Computed values

formula & space group & system & method & remark & result \\
\hline
V$_2$NbMoS$_8$ & #44 & Hf substituting for vanadium, 1 out of 4 & HSE06+D3(BJ) & doubtful: it includes the strain energy of another functional's geometry & substitution energy E$_{sub}$ -1.12 eV \\
Sc$_4$BBrCl$_4$ & #12 & (010) surface, t$_{film}$ = 3.6 Å & HSEsol & - & calculated E$_g$^dir 0.964 eV \\
Cu$_8$P & #139 & (100) surface, t$_{film}$ = 3.8 Å & r2SCAN+D3(BJ) & - & surface energy 2.20 J/m2 \\
Au$_6$CuIn$_2$ & #136 & (100) surface, t$_{film}$ = 8.8 Å & r²SCAN & - & calculated band gap 0.00 eV \\
NiAuTe$_4$ & #10 & neutral Te vacancy (4-fold site), pure-element reservoirs, 24-atom supercell & PET-OMAD-S (machine-learned potential) & - & formation energy 0.98 eV \\
WCo5Al4 & P4/mmm & (101) surface, 10.9 Å film & HSE & doubtful: it includes the strain energy of another functional's geometry & surface energy 3.12 J/m2 \\
Sc$_2$PBi & #194 & (11-20) surface, t$_{film}$ = 3.8 Å & HSE & - & electron affinity 4.44 eV \\
SnGe$_2$SiTe$_5$S$_3$ & #1 & - & MACE-MPA-0+D3(BJ) (machine-learned potential) & - & G$_{Hill}$ 12.15 GPa; isotropic Young's modulus in the Voigt–Reuss–Hill (VRH) scheme 31.77 GPa; ω$_{max}$(Γ) of the simulation cell 447.4 1/cm; ΔE$_{mix}$ vs. P-4 SnGe$_2$SiTe$_8$ and P-4 SnGe$_2$SiS$_8$ 8.790 meV/atom; Hill-averaged Poisson ratio 0.308; polycrystalline longitudinal elastic wave velocity v$_l$ 3.008 km/s \\
Sr2AuAl7 & P4mm & Zn substituting for Al (site 1 of 5), 1 in 28 & r²SCAN & - & electronic DOS in a window of about ±0.4 eV centered on the Fermi energy 0.287 states/eV per atom \\
NaFeP & #129 & (101) surface, t$_{film}$ = 9.8 Å & PET-OMat-S (machine-learned potential) & - & surface energy 1.04 J/m2 \\
Tl$_2$PtBr$_4$ & #123 & - & TASK & - & calculated band gap 2.08 eV \\
Sc$_4$C$_2$F$_3$ & #164 & two-dimensional crystal, 1L nanosheet & r²SCAN & - & workfunction 3.68 eV \\
Rb$_3$K$_2$AgSb$_2$ & #166 & - & GGA-PBEsol & - & bulk modulus B$_0$ 16 GPa \\
VRh & #10 & (001) surface, t$_{film}$ = 19.5 Å & r²SCAN & - & workfunction 4.77 eV \\
Ba$_2$Ta$_2$O$_7$ & #63 & - & r2SCAN+D3(BJ) & - & calculated largest eigenvalue gap in the neighborhood of the Fermi level 3.433 eV; calculated E$_{gap}$ (HOMO-LUMO) 3.433 eV \\
WPd3 & Pmmn & (100) surface, 9.0 Å film & MS-PBEl & - & electronic DOS in a window of about ±0.2 eV centered on the Fermi energy 0.814 states/eV per atom \\
MnIn2GeO6 & R3 & - & PBE0 & doubtful & calculated largest eigenvalue gap in the neighborhood of the Fermi level 2.512 eV \\
Nb$_2$Cr$_3$Al & #166 & - & r2SCAN-L & - & electronic DOS in a window of about ±0.4 eV centered on the Fermi energy 0.651 states/eV per atom \\
InAlCl6 & C2 & sheet, 1 layer & HSE06+D3 & - & calculated band gap 5.47 eV \\
Mg$_2$CrFeAl$_2$O$_8$ & #44 & - & GGA-PBEsol & not the ground state & magnetization M 0.54 μ_B/atom \\
MnFe5Co6 & Immm & neutral B interstitial, 24-atom cell & GGA-PBEsol & - & electronic DOS in a window of about ±0.4 eV centered on the Fermi energy 0.760 states/eV per atom; spin polarization P close to the Fermi level -40.12 %; net μ$_{spin}$ per cell 51.07 μB; largest local spin magnetic moment μ$_{spin}$ 2.747 μB \\
Bi$_2$O$_2$ClBr & #99 & - & rev-vdW-DF2 & doubtful & m$_h$* (harmonic average over directions) 1.521 m₀ \\
Cd3Zn3S4Se2 & C2 & (100) surface, 18.1 Å film & PET-OMAD-S (machine-learned potential) & - & surface energy 0.38 J/m2 \\
NbVSb4 & Cm & - & HISS & - & calculated band gap 0.00 eV \\
Mg$_3$MnO$_4$ & #65 & Al substituting for Mn, 1 out of 8 & r²SCAN & - & a 6.052 angstrom; lattice constant b 8.530 angstrom; lattice parameter c 3.008 angstrom; ⟨d⟩ from the doped site to its 6 NNs 1.977 angstrom; volumetric strain based on volume per atom -0.035 % \\
Cd5SSe4 & Cm & Zn substituting for Cd (site 1 of 5), 1 in 15 & HSE & - & calculated largest eigenvalue gap in the neighborhood of the Fermi level 1.623 eV; calculated E$_{gap}$ (HOMO-LUMO) 1.623 eV \\
MgCu2GeSe4 & I-42m & (100) surface, 11.4 Å film & r2SCAN+D3(BJ) & - & E$_{vac}$ − E$_{VBM}$ 5.92 eV \\
La2Pt4SnSi3 & P-4m2 & neutral La-on-Pt antisite (site 1 of 3), 30-atom cell, from the pure elements & HSE & doubtful: it includes the strain energy of another functional's geometry & formation energy 2.89 eV \\
Ba$_2$ScSbO$_6$ & #225 & Ge substituting for Sb, 1 out of 4 & HSE & doubtful & net μ$_{spin}$ per cell 1 μB \\
CrPt$_5$As & #123 & Au substituting for Pt (12-fold site), 1 out of 20 & PBEsol+DMFT & - & largest long-lived d-shell local moment in the paramagnetic state 3.759 μB; maximum equal-time d-shell moment 3.947 μB \\
TiNbMoCo & #44 & - & r²SCAN & - & electronic DOS in a window of about ±0.2 eV centered on the Fermi energy 1.054 states/eV per atom; ⟨v$_F$⟩ 3.043 10⁵ m/s \\
Sc$_3$SiSe$_2$ & #71 & (100) surface, t$_{film}$ = 7.6 Å & MS-PBEl & - & electronic DOS in a window of about ±0.2 eV centered on the Fermi energy 0.471 states/eV per atom \\